Calculated properties

At the r2SCAN meta-GGA level, barium cobalt palladium nitride (Ba2CoPdN) in P4/mmm shows a Ba 5d contribution to N(EF) in states per eV per Ba atom of 0.28, a Co 3d contribution to N(EF) in states per eV per Co atom of 0.39, a Pd 4d contribution to N(EF) in states per eV per Pd atom of 0.26 and a N 2p contribution to N(EF) in states per eV per N atom of 0.004.
According to r2SCAN meta-GGA, intermetallic Y3Mg3Ir2Cu in P-62m has an Y 4d contribution to N(EF) in states per eV per Y atom of 0.90, an Ir 5d contribution to N(EF) in states per eV per Ir atom of 0.32 and a Cu 3d contribution to N(EF) in states per eV per Cu atom of 0.068.
At the r2SCAN meta-GGA level, intermetallic LuAu3Al7 in R-3c shows a Lu 5d contribution to N(EF) in states per eV per Lu atom of 0.28, a Lu 4f contribution to N(EF) in states per eV per Lu atom of 0.001, an Au 5d contribution to N(EF) in states per eV per Au atom of 0.035 and an Al 3p contribution to N(EF) in states per eV per Al atom of 0.16.
According to r2SCAN meta-GGA, LaPd2Cu3 in P6/mmm has a La 5d contribution to N(EF) in states per eV per La atom of 0.47, a La 4f contribution to N(EF) in states per eV per La atom of 0.034, a Pd 4d contribution to N(EF) in states per eV per Pd atom of 0.063 and a Cu 3d contribution to N(EF) in states per eV per Cu atom of 0.068.
At the r2SCAN meta-GGA level, intermetallic Sc6PtZn5 in Cmmm shows a Sc 3d contribution to N(EF) in states per eV per Sc atom of 0.93, a Pt 5d contribution to N(EF) in states per eV per Pt atom of 0.13 and a Zn 3d contribution to N(EF) in states per eV per Zn atom of 0.017.
According to r2SCAN meta-GGA, palladium selenide (PdSe2) in Pbcn has a Pd 4d contribution to N(EF) in states per eV per Pd atom of 0.60 and a Se 4p contribution to N(EF) in states per eV per Se atom of 0.50.
According to r2SCAN meta-GGA, SrZn5 in P6/mmm has a Sr 4d contribution to N(EF) in states per eV per Sr atom of 0.70 and a Zn 3d contribution to N(EF) in states per eV per Zn atom of 0.007.
According to r2SCAN meta-GGA, lanthanum palladium gallium arsenide (La2Pd4GaAs3) in P-4m2 has a La 5d contribution to N(EF) in states per eV per La atom of 0.43, a La 4f contribution to N(EF) in states per eV per La atom of 0.11, a Pd 4d contribution to N(EF) in states per eV per Pd atom of 0.28, a Ga 4s contribution to N(EF) in states per eV per Ga atom of 0.12, a Ga 4p contribution to N(EF) in states per eV per Ga atom of 0.34 and an As 4s contribution to N(EF) in states per eV per As atom of 0.037.
At the r2SCAN meta-GGA level, L10 AgAu shows an Ag 4d contribution to N(EF) in states per eV per Ag atom of 0.041 and an Au 5d contribution to N(EF) in states per eV per Au atom of 0.075.
At the r2SCAN meta-GGA level, BaIr2Al3 in Cmcm shows a Ba 5d contribution to N(EF) in states per eV per Ba atom of 0.54, an Ir 5d contribution to N(EF) in states per eV per Ir atom of 0.43 and an Al 3p contribution to N(EF) in states per eV per Al atom of 0.30.
At the r2SCAN meta-GGA level, tantalum palladium boride (TaPdB) in Cmcm shows a Ta 5d contribution to N(EF) in states per eV per Ta atom of 0.61, a Pd 4d contribution to N(EF) in states per eV per Pd atom of 0.23 and a B 2p contribution to N(EF) in states per eV per B atom of 0.066.
At the r2SCAN meta-GGA level, HfCuSi in Pnma shows a Hf 5d contribution to N(EF) in states per eV per Hf atom of 0.80, a Cu 3d contribution to N(EF) in states per eV per Cu atom of 0.11 and a Si 3p contribution to N(EF) in states per eV per Si atom of 0.11.